Computed values

* Bi2Sr2Zn [Pmmn]: DFT (r2SCAN) net magnetic moment 0.00 μB/atom
* CdO6Ta2 [P21/c]: DFT (PBE) calculated band gap 2.88 eV
* KVCl3 [P-1]: r²SCAN+rVV10 largest atomic moment 2.37 μB, magnetisation 0.00 T, lead of parallel spins over the best other order -150 meV per magnetic atom
* AuORb [I4/mmm]: DFT (r2SCAN) density 6.86 g/cm³, energy above competing phases -83 meV/atom, cohesive energy 3.27 eV/atom
* Pt2Sb2Sr [P4/nmm]: r²SCAN+rVV10 density 10.38 g/cm³, energy above competing phases -11 meV/atom, cohesive energy 4.79 eV/atom, states at Fermi level 0.50 per eV per atom
* thortveitite-type Mn2O7P2 [C2/m]: r²SCAN+U net magnetic moment 0.00 μB/atom
* PdZr2S4 [P-3m1]: r²SCAN+rVV10 volume 20.7 Å³/atom
* BeCY [P4/nmm]: DFT (r2SCAN) formation energy -0.34 eV/atom
* Ca5MgB2N6 [Cmmm]: DFT (r2SCAN) energy above competing phases 50 meV/atom
* TiBr2 [Fd-3m]: r²SCAN+U+rVV10 volume 27.2 Å³/atom
* MnO4Sc [I41/amd]: r²SCAN+U net magnetic moment 0.00 μB/atom
* LiS2Sb [C2/c]: r²SCAN+rVV10 volume 21.0 Å³/atom
* FeScF6 [R-3]: DFT (r2SCAN) net magnetic moment 0.00 μB/atom
* perovskite MnVO3 [Pnma]: DFT (r2SCAN) net magnetic moment 0.00 μB/atom
* Cl4Re [Fdd2]: r²SCAN+rVV10 volume 22.7 Å³/atom
* Ni6SbSn [Pmm2]: DFT (r2SCAN) density 9.82 g/cm³, energy above competing phases 17 meV/atom, cohesive energy 4.33 eV/atom, states at Fermi level 0.63 per eV per atom